Calculated properties

substrate-free ZrO2 film with a thickness of 12 cation layers, cut parallel to the (101) plane of the polar Pca21 crystal, polar axis c, with 3 H2O taken up on each face and 1 × (H⁺ taken off on the positive face and H⁺ added on the negative face) per 37 Å² cell by one-shot HSE06 on r2SCAN+rVV10 orbitals and geometries (remark: not checked against measurements; rough, as the bare film leaves this phase) => energy change from the bare film (per cell, taking up H2O, negative if favorable) -7.300 eV
free-standing (112) slab of tetragonal (P42/nmc) HfO2 with 8 cation layers, indexed on a 3.6 × 3.6 × 5.2 Å cell, with 2 H2O taken up on each face per 36 Å² cell by one-shot HSE06 on r2SCAN+rVV10 orbitals and geometries (remark: the same calculation in r2SCAN+rVV10 missed its lab check; the bare film is only metastable; it may have no barrier to the lower form; only metastable) => energy change from the bare film (per H2O taken up, negative if favorable) -1.857 eV